Computed values

| compound | symmetry | case | method | remark | result |
|---|---|---|---|---|---|
| gaseous TiOCl2 | - | name: dichlorooxotitanium | G0W0@ωB97X-D3(BJ)//ωB97X-D3(BJ) | not checked against measurements | E_B of occupied level 1 (numbered from the HOMO, degenerate levels grouped) 11.9 eV; E_B of occupied level 2 (numbered from the HOMO, degenerate levels grouped) 12.3 eV; E_B of occupied level 3 (numbered from the HOMO, degenerate levels grouped) 12.4 eV; E_B of occupied level 4 (numbered from the HOMO, degenerate levels grouped) 12.6 eV; E_B of occupied level 5 (numbered from the HOMO, degenerate levels grouped) 12.7 eV; E_B of occupied level 6 (numbered from the HOMO, degenerate levels grouped) 13.6 eV |
| diffusion of the pair of substitutional Mo and a vacancy on Al sites along the (112)[1-10] symmetric tilt grain boundary in θ-CuAl2 | - | - | r2SCAN meta-GGA | not checked against measurements; the defect's lowest form includes an antisite, and might come apart; a path might leave an antisite behind; a lower path may exist | migration barrier E_m, [1-10] direction 1.99 eV; migration barrier E_m, [11-1] direction 1.99 eV; excess migration barrier over bulk for the easiest direction 0.52 eV; migration barrier in the easiest direction minus the bulk's, plus the segregation energy -0.51 eV |
| monoclinic HfO₂ | P2₁/c | (Hᵢ + Nb_Hf) complex, charge -1, spin 1/2, about C1 symmetry, nucleus: Nb with 1 H at 1.76 Å and 7 O at 2.08 to 2.32 Å, part of the defect and with the most spin | DD-PBE0 on HSE06 geometries | transition-metal guests' couplings missed their lab check; the orbital term is left out, and may be large | dipolar ⁹³Nb hyperfine coupling T (A∥ = A_iso + 2T) -98.8 MHz |
| β-Ga₂O₃ | - | (V_Ga + S_O) complex, on the Ga site with 4 O neighbours at a mean 1.84 Å and the O site with 3 Ga neighbours at a mean 1.87 Å, net spin 0 μB at charge +3 and 1 μB at charge +2 | r2SCAN meta-GGA | it has rearranged away from the named sites; the same atoms are lower as another defect; one charge is never the lowest (negative U); one vibration describes it poorly; the host also self-traps holes; from an extrapolated curve; such barriers missed their lab check, and real ones can be far lower | non-radiative hole-capture barrier by Marcus theory, starting from charge state +2 0.09 eV |
| cation–anion codoped Pca2₁ Hf₀.₅Zr₀.₅O₂ (Y on 12.5% of cation sites, F on 6.25% of anion sites) | - | stress-free, one quasi-random Hf14Zr14Y4O60F4 cell | HSE06 hybrid DFT | not checked against measurements | mean electronic dielectric constant 4.33 |
| Ni at the Σ7 (321)[-111] symmetric tilt grain boundary in fcc Rh | - | one solute atom per 0.81 nm² | GGA-PBEsol | only its sign in r2SCAN was checked against measurements | Rice-Wang change in cleavage work per impurity atom (negative when embrittling), impurity at its minimum-energy site on either cleaved surface -0.16 eV |
| the gas-phase protolysis MoCp2Cl2 + HI → MoCp2ClI + HCl | - | - | ωB97M-V//ωB97X-D3(BJ) | spin-contaminated | Eckart tunnelling correction κ for the highest-energy TS at 100 °C 1; Eckart tunnelling correction κ for the highest-energy TS at 200 °C 1; Eckart tunnelling correction κ for the highest-energy TS at 300 °C 1; Eckart tunnelling correction κ for the highest-energy TS at 400 °C 1 |
| alpha-Al₂O₃ | R-3c | (Hf_Al + F_O) complex, charge -1, spin 1/2, about C1 symmetry, nucleus: O with 3 Al at 1.82 to 1.99 Å and 1 Hf at 2.12 Å, 2.12 Å from the atom with the most spin | PBEsol on HSE06 geometries | - | isotropic ¹⁷O HFCC -8.21 MHz; anisotropic ¹⁷O hyperfine coupling constant b (A∥ = a + 2b) -6.50 MHz; ¹⁷O quadrupolar coupling constant C_Q 2.62 MHz; site spin magnetisation (Voronoi-cell integration) 0.055 electrons |
| the reaction Zn(C2H5)2* → Zn(C2H5)* + C2H5* on Pt(111) | - | - | optB88-vdW//rev-vdW-DF2 | this method puts whole depositions too far uphill | energy change of the surface reaction, each species adsorbed on its own -1.31 eV |
| solute HfF₃-NHHf(OH)₃ in liquid H2O | - | before any attack on the bond shown by the dash | ωB97M-V/SMD//B3LYP-D4 | - | WBI of the Hf–N bond to the leaving group 1.01; charge of the central Hf in Knizia's intrinsic atomic orbital scheme 1.99 e; IAO partial charge of the leaving nitrogen atom -1.08 e; E_HOMO -9.815 eV; LUMO energy (may be a diffuse state) 0.480 eV |
| N₂H₄ adsorbed on NH-precovered Mo(321) with 12.6 NH per nm² | - | 1.11 nm² cell | optB88-vdW//rev-vdW-DF2 | the same calculation in rev-vdW-DF2 missed its lab check on clean surfaces | energy of adsorption (negative = exothermic) -1.16 eV; ΔE_ads relative to the clean surface (positive = weaker adsorption) 0.69 eV |
| aqueous-phase [Y(C₂H₄NO₂)₂(H₂O)₄]+ | - | dodecahedral, singlet, ligand bound by 2 amine N and 2 carboxyl O; ligand, in any protonation state: glycinate | B3LYP-D4/C-PCM with 12 explicit outer waters | - | Y–O(ligand carboxyl) bond distance (mean) 2.333 angstrom; mean Y–N_amine distance 2.529 angstrom; average Y–O_w bond distance 2.424 angstrom; number of hydrogen bonds accepted from the solute by outer-shell water molecules 9; total number of HBs accepted from the outer solvating waters 7 |
| amorphous Ta2O5 with 4.7 OH per nm² | - | Si atom (in Cl3Si; bonded to 3 Cl, and to O of the surface) of reacted SiCl4 (split into Cl3Si (on O) and Cl (with no bond to the surface)), coverage 0.79 per nm² | r2SCAN ΔSCF on r2SCAN+rVV10 geometries | its lab check passed, but had no case like this; one small patch, and a learned potential made the glass; the surface is metastable, as it has a lower form; other products may be lower | Si 2p3/2 core ionization energy (relative to the vacuum level of the surface with no adsorbate, calibrated using one experimental peak) 107.56 eV |
| tetragonal BaTiO₃ | P4mm | Mn_Ba | HSE06 hybrid DFT | the perfect host is probably unstable at 0 K; this method missed its lab check | maximum stable charge state 1 e |
| Ca₂Pt₂Cd | Immm | - | GGA-PBEsol | not checked against measurements | (ħω_p,a)² 31.8 eV²; b-axis Drude plasma energy squared 25.7 eV²; square of the intraband plasma energy along the c axis 17.8 eV² |
| hydroxylated α-cristobalite SiO₂(101) (single silanols, 4.9 OH/nm²) | - | N atom (in C6H20N4Ta; bonded to 2 C and Ta; accepting an H bond from O) of the adsorbed product of the step O-Ta(NMe2)4* + NH3 → O-Ta(NH2)(NMe2)3* + HNMe2 (earlier: Ta(NMe2)5 binds at O-H and loses NMe2 as HNMe2), coverage 0.61 per nm² | PBEsol ΔSCF on r2SCAN+rVV10 geometries | not checked against measurements; the product may have lower forms | ΔBE(N 1s) referenced to N with 2 C neighbors and one Ta neighbor in gaseous Ta(NMe2)5, 5-atom average 1.27 eV |
| In-Zn-O in the amorphous phase (In:Zn at. ratio 5:1) | - | O atom (bonded to 2 In and 2 Zn; 3.02 Å from the defect) at interstitial H (charge +1; as a hydroxyl; nearest metals Zn at 2.5 Å, Zn at 2.5 Å, In at 2.7 Å, In at 2.7 Å and In at 2.8 Å) | LAK on r2SCAN geometries | such values missed their lab check; a learned potential made the glass; the sign means little, as η is near 1 | electric quadrupole coupling constant C_Q of the O-17 nucleus -1.75 MHz |
| a-In–Ga–Zn–O with cation ratio In:Ga:Zn = 4:1:1 | - | O atom (bonded to 4 In; 3.75 Å from the defect) at interstitial H (charge +1; as a hydroxyl; nearest metals Ga at 2.6 Å, In at 2.6 Å, In at 2.8 Å, In at 3.0 Å and In at 3.3 Å) | r2SCAN meta-GGA | not checked against measurements; a learned potential made the glass; the structure isn't a minimum in HSE06; includes a lasting rearrangement of the glass; without the cell's charged background, about 0.2 eV higher per unit of positive charge; with the core hole its sign may differ | ΔE_B(O 1s, initial state) with respect to the pristine-film O average 0.21 eV; initial-state ΔBE(O 1s) vs. the same atom without the defect 0.07 eV |
| aqueous cleavage of the Si-C bond of Si(OH)F2-CH2SiH3 (a cluster model of SiC or SiCO) by water (helped by ethylenediamine) | - | 3 further explicit waters, etchant at 1 mol/L, associative path | B3LYP-D4/C-PCM | this method missed its lab check | ΔG(lower → upper point) at T = 25 °C using the barrier-determining pair from ωB97M-V 134.2 kJ mol⁻¹ |
| amorphous In-Ga-Zn oxide (In:Ga:Zn = 3:1:2) | - | O atom (bonded to 4 Zn; 2.60 Å from the defect) at an O vacancy with one H 4.0 Å away (charge -1; as H on metal; the missing O was bonded to 2 In and 2 Zn; the metals nearest to the vacant site are In at 1.3 Å, In at 1.7 Å, In at 2.8 Å, Zn at 3.8 Å and Ga at 3.8 Å) | LAK on r2SCAN geometries | such values missed their lab check; a learned potential made the glass; metals trap two of the electrons, and in HSE06 such forms are almost never as stable as charge +1 | electric quadrupole coupling constant C_Q of the O-17 nucleus 1.00 MHz |
| the aqueous cleavage of the Si-N bond of Si(OH)3-N(SiH3)2 (a cluster model of silicon nitride) by H2O2 (keeping its O-O bond) | - | 3 further explicit waters, etchant at 1 mol/L, associative path | r2SCAN-D4/SMD//B3LYP-D4 | this method missed its lab check | Gibbs free energy of the reactant complex relative to the separated reactants at 25 °C 11.8 kJ mol⁻¹; Gibbs energy change from the separated reactants to the first intermediate (adduct) at 25 °C 66.4 kJ mol⁻¹; Gibbs free energy of the second transition state (H transfer) relative to the separated reactants at 25 °C 84.8 kJ mol⁻¹; free energy of intermediate 2 (an adduct) with respect to the isolated reactants at 25 °C 44.9 kJ mol⁻¹; ΔG(separated reactants → Si-N cleavage TS3) at 25 °C 47.6 kJ mol⁻¹; Gibbs free energy of the product complex relative to the separated reactants at 25 °C 4.2 kJ mol⁻¹ |
| MgO | Fm-3m | Pt_Mg, charge 0, spin 1, about Oh symmetry | HSE06 hybrid DFT | - | N↑ − N↓ summed over all Mg atoms 0.01 electrons; N↑ − N↓ summed over all O atoms 0.64 electrons; N↑ − N↓ summed over all Pt atoms 1.35 electrons |
| fluorinated wurtzite ZnO(0001), with 5.6 bridging F per nm² | - | recoil ejection of O from the surface, kick along the outward normal to the O atom, which has 4 O-Zn bonds to the surface and lies 1.69 Å below the highest atom, 1.08 nm² cell at 0 K | r2SCAN molecular dynamics | not checked against measurements | threshold recoil energy 8.73 eV; recoil-threshold to frozen-atom-removal energy ratio 1.25 |
| clean (111) surface of Cu₂O | - | C atom (in C2H5; bonded to 2 H and C, and to O of the surface) of reacted ZnEt2 (split into C2H5Zn (on Cu and O) and C2H5O (with O from the slab, with no bond to the surface)), coverage 0.81 per nm² | r2SCAN ΔSCF on r2SCAN+rVV10 geometries | not checked against measurements; another termination may be more stable; the surface is metastable, as it has a lower form; includes a rearrangement of the slab; other products may be lower; less sure, as electrons probably drifted into a level that the hole pulls down | core-level binding-energy shift of C 1s with respect to C bonded to 2 H, C and Zn in ZnEt2 vapor 1.85 eV; final-state (screening) part of the C 1s shift (relative to C bonded to 2 H, C and Zn in gaseous ZnEt2) -0.99 eV |